tin platinum sulfide (SnPtS$_{4}$) in C2/m, monoclinic by SCAN+rVV10 -> V/N 20.8 A^3/atom
CrSn3 in I4/mmm by PET-OMat-S (machine-learned potential) -> lowest optical phonon frequency at Γ (imaginary shown as negative) 26.56 cm⁻¹
ErPdAs in F-43m by MS-B86bl -> V/N 21.0 A^3/atom
HfZr2VN4 in C2 by DFT (PBEsol) -> V/N 11.0 A^3/atom